Calculated properties

| Formula | Symmetry | Case | Functional | Remark | Result | experiment |
|---|---|---|---|---|---|---|
| La₆AsP₃Se₂ | #5 | (100) in-plane biaxial strain of +2.4% | DFT-r2SCAN | without LO-TO splitting | highest-frequency Γ mode without LO–TO splitting 250 cm-1 | - |
| Au₂GaAlO₄ | #51 | - | BLYP+D3 | - | heat of formation -1.74 eV per atom | - |
| BaScSe₂F | #123 | - | r2SCAN0+SOC | - | calculated smallest direct gap 2.963 eV | - |
| AlGa3O4F4 | P-6m2 | - | vdW-DF2 | - | C33 361.8 GPa; C44 45.01 GPa; Poisson's ratio from the Hill-averaged bulk and shear moduli 0.311; longitudinal wave velocity of the polycrystalline aggregate 7.224 km s⁻¹; polycrystalline shear wave velocity 3.783 km s⁻¹; θD from elastic constants 546.5 K | - |
| Ga3AsSb2 | P3m1 | - | r2SCAN+SOC | - | V/N 26.8 Å3/atom | - |
| Mg3Zn2S3Se2 | R3m | - | LAK | - | calculated bandgap energy 3.05 eV | - |
| Al₂GaAs₃ | #146 | - | rev-vdW-DF2 | doubtful: it includes the strain energy of another functional's geometry | heat of formation -0.42 eV per atom | - |
| ZrTa2MoB4 | Pmm2 | - | rMGGAC | - | density of electronic states g(E) within roughly 0.2 eV on either side of the Fermi level 0.203 states/eV per atom | - |
| Nb₂SiSb₃ | #115 | - | SevenNet-l3i5 (machine-learned potential) | - | B0 146 GPa | - |
| Ni₅SiP | #123 | - | DFT-PBEsol | - | density of electronic states g(E) within roughly 0.2 eV on either side of the Fermi level 0.575 states/eV per atom; isotropic shear modulus μ (Hill approximation) 88.52 GPa; Young's modulus E in the Hill approximation 235.1 GPa; C11 335.2 GPa; C12 157.4 GPa; C13 187.1 GPa | - |
| CuC2N3 | Cmcm | +2% biaxial strain in the (010) plane | DFT (LDA) | doubtful: it relaxed to a cell whose proportions differ from the given one's by over 8% | V/N 12.4 Å3/atom | - |
| Rb₂AuCuTe₂ | #12 | - | DFT-PBEsol | - | V/N 37.9 Å3/atom | - |
| CaPd₇ | #225 | - | SevenNet-l3i5 (machine-learned potential) | - | V/N 16.4 Å3/atom | - |
| Hg₃Se₂Te | #5 | - | PET-OMat-S+D3(BJ) (machine-learned potential) | - | V/N 27.6 Å3/atom | - |
| Co₃InN | #221 | - | DFT-HSE06 | - | lowest q = 0 optical phonon frequency ν_opt (minus sign if imaginary) 172.8 cm-1 | - |
| TaRuAs | #216 | (111) in-plane biaxial strain of -1.5% | DFT-PBEsol | - | energy relative to the unstrained structure 8.271 meV atom⁻¹; mean in-plane normal stress in the tension-positive convention -5.028 GPa | - |
| Pb₃SnS₄ | #12 | - | DFT-r2SCAN | - | lattice parameter a 13.92 angstrom; cell length b 4.197 angstrom; c 7.270 angstrom; ρ_calc 6.896 g/cm^3; ⟨dNN⟩ 2.941 angstrom; angle β between the conventional lattice vectors a and c 100.0 ° | - |
| Y₂Zn₄Al₃Ga | #21 | - | DFT-PBEsol | - | V/N 17.7 Å3/atom | - |
| HgAsP | #160 | - | DFT-HSE06 | - | calculated smallest direct gap 1.520 eV | - |
| AuSnBi | F-43m | - | DFT-PBEsol | doubtful | density of electronic states g(E) within roughly 0.2 eV on either side of the Fermi level 0.376 states/eV per atom | - |
| Sr₂ScO₄ | #139 | - | SevenNet-0 (machine-learned potential) | without LO-TO splitting | highest-frequency Γ mode without LO–TO splitting 498 cm-1 | - |
| RaSnO₃ | #221 | - | DFT (LDA) | - | heat of formation -2.57 eV per atom | - |
| 8H-ZnS | - | (10-10) in-plane biaxial strain of -3.6% | HISS | - | calculated bandgap energy 4.00 eV | unstrained ZnS (8H, P63mc): band gap 3.83 eV |
| Mo2Ru3 | I4/mmm | - | DFT-r2SCAN | - | density of electronic states g(E) within roughly 0.2 eV on either side of the Fermi level 1.110 states/eV per atom; orientationally averaged unscreened plasma frequency 4.265 eV; ab-plane unscreened plasma frequency 4.410 eV; ωp ∥ c 3.959 eV; direction-averaged ρλ 9.486 10⁻¹⁶ Ω m²; basal-plane resistivity scaling figure of merit (ρ0λ) 8.829 10⁻¹⁶ Ω m² | - |
| SrTiO₃ | #11 | - | DFT-HSE06 | - | calculated smallest direct gap 5.891 eV | SrTiO3 (cubic perovskite, Pm-3m): smallest direct gap 3.75 eV |
| Tl₂At₃ | #141 | - | DFT (LDA) | - | heat of formation -0.55 eV per atom | - |
| ScNbO₄ | #36 | +2.4% biaxial strain in (001), no Poisson relaxation | HSE06+BSE | - | lowest direct exciton binding energy 0.578 eV; real part of the complex refractive index at 589 nm with excitonic effects 2.277 | - |
| RbKLiBi | #11 | - | DFT-PBEsol | - | heat of formation -0.42 eV per atom | - |
| RbScTe2 | P-3m1 | - | DFT-r2SCAN | - | hole effective mass mh* harmonically averaged over directions 0.317 m0 | - |
| RbAuF₆ | #148 | - | r2SCAN+D3(BJ)-ATM | - | heat of formation -1.72 eV per atom | - |
| zinc-blende CdSe | - | -0.8% [111] uniaxial strain | DFT-PBEsol | - | isotropic average of the lattice thermal conductivity tensor at 300 K 8.479 W/mK; phonon thermal conductivity perpendicular to the c-axis at 300 K 8.434 W/mK; κL,c(300 K) 8.568 W/mK; average κL at 300 K (isotopically pure) 8.776 W/mK | CdSe (hexagonal, P63mc): thermal conductivity 6.9 W/(m K) (single crystal, along c, undoped); unstrained CdSe (hexagonal, P63mc): thermal conductivity 0.09 W/(cm K); unstrained CdSe (hexagonal, point group 6mm, P63mc): thermal conductivity 6.2 W/(m K) (single crystal, in the basal plane, 293 K) |
| ZrSi₃C₄ | #115 | - | DFT-r2SCAN | - | calculated smallest direct gap 1.143 eV | - |